r²SCAN+rVV10 gives the reaction SiH3CH3(g) → SiH2CH3* + H* (dissociative adsorption) at the two atoms of one dimer (bare Si and bare Si) on adsorbate-free Si$_{0.5}$Ge$_{0.5}$(001)-(2×1) with its in-plane lattice constrained to that of Si (−2.0%) (surface cell area 2.36 nm²) (remark: this method missed its lab check on barriers; one random arrangement of the alloy) an activation barrier relative to the adsorbed state of 0.30 eV, an energy of the transition state above the separated reactants of -0.22 eV, an activation energy for the back reaction of 2.08 eV and an overall activation energy, largest rise from any state to a later one of 0.30 eV.

HSE06 gives an arsenic substitutional on fluorine in cubic CaF$_{2}$ (remark: the host's gap may be too narrow) a transition level ε(-/2-) measured from the VBM of 7.05 eV and a transition level ε(-/2-) measured down from the CBM of 2.39 eV.

optB88-vdW//rev-vdW-DF2 predicts that CH$_{3}$CO* → CH$_{3}$C* + O* on Co(0001) (remark: the same calculation in rev-vdW-DF2 missed its lab check) has an activation energy (E$_{a}$) relative to the adsorbed reactant state of 0.65 eV.

detailed balance with unit sticking on optB88-vdW//rev-vdW-DF2 gives Ir(111) with adsorbed BCl$_{3}$ (remark: the same calculation in rev-vdW-DF2 missed its lab check on binding energies) a log10 of the rate constant for desorption in s⁻¹ at 200 °C of 4.2, a log10 of the rate constant for desorption in s⁻¹ at 300 °C of 6.3 and a log10 of the rate constant for desorption in s⁻¹ at 400 °C of 7.8.

r²SCAN+rVV10 gives Pca21-phase HfO$_{2}$ in which Zr fills adjacent cation planes normal to a in turn, on 50% of the cation sites (homogeneous switching, Pca2_1 → Pbcm → Pca2_1 with O crossing the cation planes, stress-free Hf$_{16}$Zr$_{16}$O$_{64}$ cell) a volume per cation at the transition state of 32.64 Å^3 and a theoretical band gap (at the transition state) of 4.61 eV.

transition-state theory on r²SCAN+rVV10 gives the reaction Si-O + NH3 → Si-NH2 + H-O of one molecule with one Si-O bond in organosilicate glass (SiCOH) with CH3/Si = 1/3 (Si$_{30}$C$_{10}$O$_{55}$H$_{30}$ model) (one site chosen for a low-lying TS, d(Si–O) = 1.62 Å, ∠Si–O–Si = 122°, 4 O on the attacked Si, 2 Si on the leaving O) (remark: not checked against measurements; the glass is a bond-switching model; may be several orders of magnitude too high; the starting state may be no true minimum; no tunnelling or back reaction) a log10 rate coefficient (s⁻¹, molecule already at the bond, 25 °C) of -7.3.

transition-state theory on optB88-vdW//r²SCAN+rVV10 gives the reaction Mo(cht)(CO)3 → C10H7MoO3* + H* (by C-H scission; Mo(cht)(CO)3 = tricarbonyl(cycloheptatriene)molybdenum) at a full inhibitor layer of acetic acid (bound by AcOH → C2H3O2* + ½ H2; 7.4 per nm²) on bare W(110) (1.48 nm² cell, gas at 10 Pa) (remark: not checked against measurements; from a constrained structure, not a true saddle; the final products' energy is unknown; the inhibitors move aside, over an unknown barrier; with estimated vibrations) a log₁₀ of the net reaction rate per surface site (s⁻¹) at 150 °C, side reactions ignored of -83.0, a log₁₀ of the net reaction rate per surface site (s⁻¹) at 250 °C, side reactions ignored of -68.0 and a log₁₀ of the net reaction rate per surface site (s⁻¹) at 350 °C, side reactions ignored of -57.8.

r²SCAN+rVV10//rev-vdW-DF2 gives Al(C2H5)I2 adsorbed on Al-terminated γ-TiAl(110) (remark: the same calculation in rev-vdW-DF2 missed its lab check on binding energies; some starts fell apart, so it may be short-lived; the slab's lower magnetic state isn't used) a harmonic ΔG$_{ads}$ at 200 °C, 10 Pa of -0.69 eV, a harmonic ΔG$_{ads}$ at 300 °C, 10 Pa of -0.40 eV and a harmonic ΔG$_{ads}$ at 400 °C, 10 Pa of -0.13 eV.

PBEsol predicts that the band of the rock of SiH2 bonded to two Ge (one mode per cell) at the reacting site after the step SiH2(g) → SiH2* (at the two atoms of one dimer (bare Ge and bare Ge)) on silicon (001) (clean, 2x1 reconstruction) (2.4 nm² supercell) (remark: not checked against measurements; the product may have lower forms; rough, from few k-points) has an integrated IR absorption intensity per cell, summed over both in-plane polarisations of 46 km/mol.

PBEsol + Boltzmann transport with a constant mean free path predicts that orthorhombic Al$_{2}$BaSi$_{2}$ in Pnma (relaxed using the r2SCAN functional, b the shortest axis and c the longest) (remark: the same calculation in r2SCAN missed its lab check; the mean Hall coefficient's sign depends on the scattering that is assumed; so anisotropic that a polycrystal's value can lie far from the mean) has an ordinary low-field Hall coefficient R$_{H}$ for B ∥ a at 295 K (negative for electrons) of 11.6 ×10⁻¹⁰ m³/C, an ordinary R$_{H}$ (B ∥ b, B → 0, 295 K) of 35.3 ×10⁻¹⁰ m³/C, a low-field ordinary Hall coeff. (295 K, B ∥ c, n-type negative) of -7.74 ×10⁻¹⁰ m³/C and an orientation-averaged normal Hall coefficient at 295 K (low field, negative for n-type conduction) of 13.1 ×10⁻¹⁰ m³/C.

optB88-vdW//rev-vdW-DF2 gives the decomposition of adsorbed MoCl$_{4}$ to adsorbed MoCl$_{3}$ and adsorbed Cl on the silicon-terminated (10$\bar{1}$1) face of hexagonal MoSi$_{2}$ (remark: this method puts whole depositions too far uphill; the surface itself rearranges) a ΔE$_{rxn}$ (species adsorbed separately) of -1.09 eV.

r²SCAN+rVV10 predicts that an m-Hf$_{0.5}$Zr$_{0.5}$O$_{2}$ ($\bar{1}$11) slab in vacuum (P21/c, 5 cation layers) (alternate-plane Hf/Zr ordering, 4 O_ads (peroxo) per 44 Å² on each side) (remark: not checked against measurements) has a layer-averaged cation Bader charge (cation layer 1, numbered from the side with the higher vacuum level) of 2.62 e, a layer-averaged cation Bader charge (cation layer 2, numbered from the side with the higher vacuum level) of 2.66 e, a layer-averaged cation Bader charge (cation layer 3, numbered from the side with the higher vacuum level) of 2.67 e, a layer-averaged cation Bader charge (cation layer 4, numbered from the side with the higher vacuum level) of 2.66 e and a layer-averaged cation Bader charge (cation layer 5, numbered from the side with the higher vacuum level) of 2.62 e.

HSE06-D3(BJ)//r²SCAN+rVV10 with a ωB97M-V cluster correction gives the etch step (*O)3SiF + SF4(g) → (*O)2SiF2 + *OSF3 (SF4 breaking the Si-O back bond) on SiO$_{2}$ (amorphous, OH surface density 4.1/nm²) (cleavage of the 1.60 Å bond of the Si initially coordinated by F at 1.58 Å and O at 1.60, 1.61 and 1.63 Å, cell area 1.45 nm²) (remark: r2SCAN+rVV10 missed its lab check on barriers; one patch of a glass that a learned potential made; one site of one small amorphous model; the reference surface relaxed to a lower form; the surface is metastable, as it has a lower form) an activation barrier relative to the adsorbed reactants of 0.98 eV, a ΔE$_{TS}$ vs. isolated reactants of 0.46 eV, an energy barrier for the reverse reaction of 0.17 eV and an overall activation energy (maximum energy increase from any state to any subsequent state) of 0.99 eV.

r²SCAN+rVV10 predicts that a 4-atom Ir cluster on graphene (lowest form found, unreacted with the surface) (remark: this method missed its lab check) has a −E$_{form}$ per atom of the adsorbed cluster, relative to isolated adatoms (positive = stable) of 2.54 eV, a binding energy of one atom to the rest of the adsorbed cluster, relative to an isolated adatom (positive if bound) of 3.58 eV, an energy per atom relative to the bulk metal of 3.87 eV, a per-atom atomisation energy of the adsorbed cluster into gas-phase atoms, leaving the clean slab of 3.71 eV and an energy cost of dividing into two surface-bound clusters with 2 and 2 atoms of 3.77 eV.

HISS + one-dimensional multiphonon theory with HSE06 coupling predicts that a lead substitutional on hafnium in m-HfO$_{2}$ (total magnetic moment 0 μB for q = 0 and 1 μB for q = -1) (remark: one charge is never the lowest (negative U); from an extrapolated curve; such values missed their lab check badly, and real capture can be far faster) has an electron-capture cross section of the 0 charge state at room temperature, direct multiphonon process of 2.2e-17 cm².

HSE06 gives an oxygen divacancy in wurtzite ZnO in P6$_{3}$mc (charge +1, spin 1/2, about C1 symmetry, nucleus: O with 4 Zn at 1.93 to 2.00 Å, 3.8 Å from the atom with the most spin) (remark: this charge is never the stable one) a Fermi contact hyperfine coupling a$_{iso}$ of ¹⁷O of -18.1 MHz, a ¹⁷O anisotropic HFCC A$_{aniso}$ (A∥ = A$_{iso}$ + 2A_aniso) of -3.53 MHz, a ¹⁷O NQCC of -0.84 MHz, an EFG asymmetry parameter η of 0.26, a net unpaired spin inside the atomic Voronoi polyhedron of 0.024 electrons and a site-projected net spin of s character (PAW sphere) of 0.002 electrons.

transition-state theory on r²SCAN+rVV10 gives bis(ethylcyclopentadienyl)ruthenium adsorbed on a full inhibitor layer of benzotriazole (bound by benzotriazole → C6H5N3*; 1.9 per nm²), less one molecule per cell, on bare ruthenium(0001) (in-plane cell area 1.57 nm², pressure of the gas 10 Pa) (remark: not checked against measurements; with estimated vibrations) a log10 of the fractional coverage of physisorbed or chemisorbed intact molecules in equilibrium with the gas at 250 °C, not counting reactions of 0.0.

r²SCAN+SOC + Boltzmann transport with a constant mean free path predicts that Ba5Ga5Sn in P-6m2 (r2SCAN structure) (remark: not checked against measurements) has a transverse orbital magnetoresistance Δρ/ρ at Bλ = 100 T nm (averaged over three axes) of 1.3 %, a transverse orbital magnetoresistance Δρ/ρ at Bλ = 1000 T nm (averaged over three axes) of 42 %, a longitudinal orbital MR ratio [ρ(B) − ρ(0)]/ρ(0) at Bℓ = 100 T nm, three-axis mean of 0.49 % and a longitudinal orbital MR ratio [ρ(B) − ρ(0)]/ρ(0) at Bℓ = 1000 T nm, three-axis mean of 9.8 %.

r²SCAN+rVV10 gives AlN (wurtzite), Ca content 8.33% and Zr content 8.33% of cation sites ((0001) thin film under +2% biaxial strain, one quasirandom Al$_{40}$Ca$_{4}$Zr$_{4}$N$_{48}$ supercell) (remark: not checked against measurements) a basal-plane static dielectric constant at fixed strain of 9.36 and a static k value along c at fixed strain of 11.97.

r2SCAN gives a freestanding nanowire (growth direction [110], diameter 0.98 nm) of cubic AlRh in Pm$\bar{3}$m (24 atoms per unit cell, composition Al$_{12}$Rh$_{12}$) (remark: this method missed its lab check on elements' work functions) a Φ of 4.47 eV.

r²SCAN + T-matrix and Boltzmann transport gives a beryllium substitutional on silicon in β-SiC (-2 charge state, 1 × 10²⁰ defects per cm³, excluding phonon scattering by free carriers) (remark: this method missed its lab check on dopants that give free carriers; the defect's scattering is probably a little low; the change in the bonds probably reaches beyond the atoms calculated) an average rate of phonon scattering by defects at 2 THz of 0.048 ns⁻¹, an average rate of phonon scattering by defects at 3 THz of 0.23 ns⁻¹, an average rate of phonon scattering by defects at 4 THz of 0.66 ns⁻¹, an average rate of phonon scattering by defects at 6 THz of 3.3 ns⁻¹, an average rate of phonon scattering by defects at 8 THz of 18 ns⁻¹ and an average rate of phonon scattering by defects at 12 THz of 83 ns⁻¹.

HSE06 on r²SCAN geometries predicts that an O atom (bonded to 1 Ga and 3 Zn; 3.29 Å from the defect) at interstitial H (charge -1; as a hydroxyl; nearest metals Ga at 2.2 Å, Ga at 2.3 Å, Ga at 2.6 Å, Zn at 2.7 Å and Ga at 2.8 Å) in amorphous InGaZnO4 (cooled at 270 K/ps) (remark: such values missed their lab check; a learned potential made the glass; metals trap two of the electrons, and in HSE06 such forms are almost never as stable as charge +1; includes a lasting rearrangement of the glass) has a ¹⁷O quadrupolar coupling constant C_Q of 2.72 MHz.

r2SCAN predicts that tetragonal Al$_{3}$Nb in I4/mmm (D022 structure, in tension along [110], other stresses relaxed) (remark: this method missed its lab check) has a theoretical tensile strength, taken at the first true-stress peak of 27.1 GPa and an ideal strength normalized by Young's modulus of 0.084.

LDA predicts that a superlattice of alternating (100) layers of anatase TiO$_{2}$ and HfO$_{2}$ (sublayers of 1 and 1 cation planes, respectively, stress-free P21/m structure) (remark: not checked against measurements) has a theoretical band gap of 2.46 eV.

harmonic transition-state theory on r²SCAN+rVV10//rev-vdW-DF2 predicts that the reaction Ta((CH3)3CN)(N(CH3)2)2* → Ta((CH3)3CN)(N(CH3)2)* + N(CH3)2* on Si-terminated TaSi2(10-12) (remark: the same calculation in rev-vdW-DF2 missed its lab check on barriers; the barrier may be too low, as DFT didn't follow the whole path) has a lg(k$_{fwd}$/s⁻¹) at 200 °C of 12.0, a lg(k$_{fwd}$/s⁻¹) at 300 °C of 12.2, a lg(k$_{fwd}$/s⁻¹) at 400 °C of 12.3 and a log10(k$_{rev}$/s⁻¹) at 300 °C, per site at unit coverages of 5.5.

ωB97M-V//PBE0-D3(BJ) gives the gas-phase reaction ZnMe(tBu) → ZnMe + tBu (remark: this method missed its lab check) a bond-breaking enthalpy at 298 K of 248.1 kJ mol⁻¹, a Δ$_{r}$G (298 K, 1 bar) of 195 kJ mol⁻¹, a Δ$_{r}$G (500 K, 1 bar) of 158 kJ mol⁻¹ and a Δ$_{r}$G (700 K, 1 bar) of 121 kJ mol⁻¹.

B2GP-PLYP-D3(BJ)//ωB97X-D3(BJ) predicts that gaseous FeI2(CO)2⁻ (quartet, anion of: dicarbonyldiiodoiron) (remark: spin-contaminated) has a ΔE$_{el}$(quartet → doublet) of 0.27 eV.

ωB97M-V/SMD//B3LYP-D4 with no outer waters and a literature proton hydration energy predicts that H⁺ release from aqueous [CuF(H$_{2}$O)$_{5}$]⁺ with elimination of H$_{2}$O to form dissolved [CuF(OH)(H$_{2}$O)$_{3}$] (remark: this method missed its lab check; the method's mean absolute error on like measurements is 4.1 log units) has an acid dissociation constant (pKa) at 25 °C of 5.5 and a ΔG°_rxn(25 °C) of 31.6 kJ mol⁻¹.

ωB97M-V//r²SCAN+rVV10 gives SiHCl$_{3}$ adsorbed on monolayer MoS$_{2}$ (freestanding) (undissociated, 0.72 molecules/nm²) (remark: not checked against measurements) an adsorption energy E$_{ads}$ (negative = exothermic) of -0.46 eV.

transition-state theory on rev-vdW-DF2//r²SCAN+rVV10 predicts that the reaction HfCp(NMe2)3 → C11H22HfN3* + H* (by C-H scission; HfCp(NMe2)3 = (cyclopentadienyl)tris(dimethylamido)hafnium) at a full inhibitor layer of 1-hexyne (bound by BuCCH → C6H9* + ½ H2; 6.1 per nm²), less one molecule per cell, on bare Cu(111) (1.48 nm² cell, gas at 10 Pa) (remark: not checked against measurements; a surface atom is drawn up, over an unknown barrier; from a constrained structure, not a true saddle; the final products' energy is unknown; with estimated vibrations) has a log₁₀ of the net reaction rate per surface site (s⁻¹) at 150 °C, side reactions ignored of -34.0, a log₁₀ of the net reaction rate per surface site (s⁻¹) at 250 °C, side reactions ignored of -28.0 and a log₁₀ of the net reaction rate per surface site (s⁻¹) at 350 °C, side reactions ignored of -23.9.

transition-state theory with Eckart tunneling on PBE0-D3(BJ)//ωB97X-D3(BJ) gives the gas-phase ligand exchange TiI4 + TiCl4 → TiClI3 + TiCl3I (remark: not checked against measurements) a log₁₀ of the second-order rate constant (cm³ molecule⁻¹ s⁻¹) in the infinite-pressure limit at 100 °C of -16.6, a log₁₀ of the second-order rate constant (cm³ molecule⁻¹ s⁻¹) in the infinite-pressure limit at 200 °C of -16.3, a log₁₀ of the second-order rate constant (cm³ molecule⁻¹ s⁻¹) in the infinite-pressure limit at 300 °C of -16.1 and a log₁₀ of the second-order rate constant (cm³ molecule⁻¹ s⁻¹) in the infinite-pressure limit at 400 °C of -15.9.

PBEsol ΔSCF on HSE06 geometries predicts that a Si atom (bonded to 4 O at 1.62 to 1.64 Å; 5.3 Å into the amorphous SiO2 from the interface) in a stack of amorphous ZrO2 on amorphous SiO2 (remark: atoms' shifts narrowly missed their lab check; one small model of the interface; the frozen core made Si's shifts 12% too large in test molecules) has a Si 2p chemical shift from the average binding energy in the bulk-like region of the amorphous SiO$_{2}$ of 0.16 eV, a Si 2p BE shift due to initial-state effects, relative to the average BE inside the a-SiO$_{2}$ layer of 0.17 eV and a core-hole screening contribution to the Si 2p shift with respect to the average line in the interior of the amorphous SiO$_{2}$ of -0.01 eV.